| Formula | Case | Theory | Remark | Bond length d(F-Ga) [Å] | d(F–Si_ads) [Å] |
|---|---|---|---|---|---|
| fluorinated β-Ga2O3(010) surface carrying 2.9 terminal plus 8.7 bridging F per nm² | surface F atom (bonded to Ga, and to Si of the adsorbate; 0.1 Å below the adsorbate-free surface's top heavy atom) beside reacted SiMe3Cl (split into C3H9Si (on F) and Cl (on Ga)), coverage 0.73 per nm² | r2SCAN+rVV10 | the surface is metastable, as it has a lower form; other products may be lower | 2.05 | 1.70 |